First-principles data

Hf3TiNb2CoSb2 (space group Amm2) | OFR2 | density of states within about 0.4 eV of the Fermi level 0.651 states/eV per atom | energy of mixing from Hf3Ti3CoSb2 and Hf3Nb3CoSb2 in the P-62m structure -3.887 meV/atom
GdV2O4 (space group I41/amd) | r2SCAN meta-GGA (remark: not the ground state) | density of states within about 0.4 eV of the Fermi level 0.284 states/eV per atom | spin polarisation near the Fermi level 98.95 % | largest spin moment on one atom 6.774 μB
Sr2MgPd3Ge4 (space group C222) | HSE06 hybrid DFT | density of states within about 0.4 eV of the Fermi level 0.390 states/eV per atom
lanthanum zinc telluride (La5Zn2Te) (space group I4/mcm), Te(i)⁰ center, 32-atom cell | HSE06 hybrid DFT | density of states within about 0.4 eV of the Fermi level 0.741 states/eV per atom
Ti3Ru2Sn3 (space group P-62m) | r2SCAN meta-GGA | density of states within about 0.4 eV of the Fermi level 0.520 states/eV per atom
L12 TaCo3, W(Ta) center, 25% W | DFT (PBEsol) | density of states within about 0.4 eV of the Fermi level 0.972 states/eV per atom
intermetallic Nb2CrMn (space group P4/mmm), V(Nb)⁰ center, 32-atom cell | r²SCAN+rVV10 | density of states within about 0.4 eV of the Fermi level 0.959 states/eV per atom
Zr5CSb3 (space group P63/mcm), Ti(Zr) center (17-fold site), 1 in 20 | WC | density of states within about 0.4 eV of the Fermi level 0.551 states/eV per atom
PtTiNb2S8 (space group P3m1), neutral O interstitial, 36-atom cell | r²SCAN+D3(BJ) | density of states within about 0.4 eV of the Fermi level 0.355 states/eV per atom
calcium magnesium platinum phosphide (Ca2MgPt7P3) (space group I-4m2), V(Ca)⁰ center, 26-atom cell | r2SCAN meta-GGA | density of states within about 0.4 eV of the Fermi level 0.351 states/eV per atom
Ca2LaIr (space group Pnma) | HSE12s | density of states within about 0.4 eV of the Fermi level 0.661 states/eV per atom
intermetallic V13Pd3 (space group Amm2) | rev-vdW-DF2 | density of states within about 0.4 eV of the Fermi level 1.064 states/eV per atom
titanium nitride (Ti5N2) (space group P-1) | DFT (PBEsol) | density of states within about 0.4 eV of the Fermi level 0.709 states/eV per atom
hafnium nickel silicide (Hf3NiSi3) (space group C2/m), Ga(Si) center (next to 7 Hf, 1 Ni and 1 Si), 1 in 18 | r2SCAN meta-GGA | density of states within about 0.4 eV of the Fermi level 0.425 states/eV per atom
intermetallic RhNiZn2 (space group P4/mmm), Zn(Rh)⁰ center, 32-atom cell | DFT (PBEsol) | density of states within about 0.4 eV of the Fermi level 0.340 states/eV per atom
ruthenium metal (Ru), Ir(Ru) center, 1 in 36 | r2SCAN meta-GGA | density of states within about 0.4 eV of the Fermi level 0.757 states/eV per atom
ordered Hf1.5Zr1.5CN2 (space group P3m1), Ge(C) center (next to 6 Zr), 1 in 6 | optB88-vdW | density of states within about 0.4 eV of the Fermi level 0.286 states/eV per atom
intermetallic LaYAlGa (space group I-4m2) | r2SCAN meta-GGA | density of states within about 0.4 eV of the Fermi level 0.435 states/eV per atom | energy of mixing from LaYAl2 and LaYGa2 in the Fm-3m structure 11.23 meV/atom
Sr3In8Sn3 (space group C2/m), neutral Sn vacancy (10-fold site), 28-atom cell | rev-vdW-DF2 | density of states within about 0.4 eV of the Fermi level 0.418 states/eV per atom
ordered ZrS1.5Te0.5 (space group C2/m), As(S) center (site 2 of 3), 1 in 18 | rVV10 | density of states within about 0.4 eV of the Fermi level 0.170 states/eV per atom
PbGeSe3 (space group P2/m) | rev-vdW-DF2 | density of states within about 0.4 eV of the Fermi level 0.499 states/eV per atom
CaFeRuSiP (space group Imm2) | mBEEF | density of states within about 0.4 eV of the Fermi level 0.584 states/eV per atom
yttrium arsenide (Y5As3) (space group P63/mcm), Sc(Y) center (15-fold site), 1 in 20 | r2SCAN meta-GGA | density of states within about 0.4 eV of the Fermi level 0.667 states/eV per atom
intermetallic AuCu2Zn (space group I4/mmm) | DFT (PBEsol) | density of states within about 0.4 eV of the Fermi level 0.295 states/eV per atom
niobium tungsten sulfide (NbWS4) (space group R3m), Se(S) center (site 3 of 8), 1 in 24 | r²SCAN+D3(BJ) | density of states within about 0.4 eV of the Fermi level 0.353 states/eV per atom
ordered InTe0.375Se0.25S0.375 (space group Cm) | r²SCAN+SOC | density of states within about 0.4 eV of the Fermi level 0.363 states/eV per atom
yttrium gold gallium oxide (Y4AuGaO) (space group P21/m), Au(Ga)⁰ center, 28-atom cell | r²SCAN+SOC | density of states within about 0.4 eV of the Fermi level 0.472 states/eV per atom
1T-niobium disulphide (space group P-3m1), Bi(S) center, 1 in 18 | rVV10 | density of states within about 0.4 eV of the Fermi level 0.504 states/eV per atom
TaMn2S6, sheet | AM05 | density of states within about 0.4 eV of the Fermi level 0.409 states/eV per atom | spin polarisation near the Fermi level -47.99 % | largest spin moment on one atom 2.356 μB
intermetallic Ca4AuAg2In (space group R-3m), Pt(Au) center, 1 in 4 | DFT (PBEsol) | density of states within about 0.4 eV of the Fermi level 0.589 states/eV per atom
L10 NiPt (space group P4/mmm), Na(Ni) center, 1 in 16 | DFT (PBEsol) | density of states within about 0.4 eV of the Fermi level 1.451 states/eV per atom | spin polarisation near the Fermi level -32.59 % | net spin moment of the cell 15.04 μB | largest spin moment on one atom 0.795 μB
intermetallic MgIr3 (space group I4/mmm) | rMS-RPBEl | density of states within about 0.4 eV of the Fermi level 0.672 states/eV per atom